Simulation summary

* CaPdAg (Imma): HSE12 electronic density of states near the Fermi level (within about 0.4 eV) 0.266 states/eV per atom
* Yb3Si5 (P31m), indium-on-silicon substitution (In_Si) (3-fold site), 1-in-15 replacement: mBEEF (remark: doubtful) electronic density of states near the Fermi level (within about 0.4 eV) 0.377 states/eV per atom
* Nb2CuCS2(11-20) slab (P3m1), film thickness 10.0 Å: r2SCAN meta-GGA electronic density of states near the Fermi level (within about 0.2 eV) 0.328 states/eV per atom
* MnIrCoAl (F-43m), (110) surface, 10.3 Å film: DFT-LDA work function 5.09 eV
* MgPt2Ga (I4/mmm), lithium-on-magnesium substitution (Li_Mg), 1-in-8 replacement: DFT (PBEsol) ΔE_sub -0.07 eV
* ZnN6 (C2): SOGGA mh* (harmonic average over directions) 1.761 m0
* HfP2O6F2 (P-3m1): HSE06+D3 a-axis length 5.403 angstrom, theoretical density 4.070 g/cm3, mean distance to the closest neighbouring atom 1.558 angstrom, mean nearest-neighbour distance of F 1.544 angstrom
* LaRhPdGa2 (I-4m2), Ge substituting for Ga, 1 in 10: r2SCAN meta-GGA a-axis length 4.242 angstrom, c lattice constant 10.61 angstrom, avg. dopant–NN distance (5 neighbors) 2.524 angstrom, lattice volume change on a per-atom basis -0.090 %